When rhombohedral B13C2 (R-3m, #166) is calculated with r2SCAN, the cell volume per atom is 7.4 Å³ per atom.
When triclinic Ga2Zn3CdAg2S8 (P1, #1) (pressure: 2 GPa) is calculated with SevenNet-l3i5+D3(BJ) (machine-learned potential), the cell volume per atom is 20.5 Å³ per atom.